- Si substituting for Mo at the coincidence interface of tetragonal MoSi$_2$(110) with O-terminated α-quartz SiO$_2$(0001), SiO$_2$ strained 4.4% and 4% to fit a 9:7 surface-cell match at 19°, antisite density one per 1.59 nm²: r2SCAN meta-GGA (remark: not checked against measurements; an idealized interface, with no sites tried inside the SiO2; the partner has distorted; the conductor would break within itself first; the fracture surfaces are metastable; the bare oxygen-rich face may have a lower form) free-surface segregation energy from a substitutional site in bulk MoSi2 (negative if bound) (antisite atom on the MoSi2 fracture surface) -7.09 eV
- Ru substituting for Mo at the coincidence interface of tetragonal MoSi2(110) with Ti-terminated TiN(111), one solute atom per 0.71 nm², matched at 4:9 surface cells, rotated by 0.1°, TiN strained by 0.9% and 0.6%: r2SCAN meta-GGA (remark: not checked against measurements; an idealized interface, with no sites tried inside the TiN; the conductor would break within itself first) free-surface segregation energy from a substitutional site in bulk MoSi2 (negative if bound) (solute on the TiN fracture surface) 1.38 eV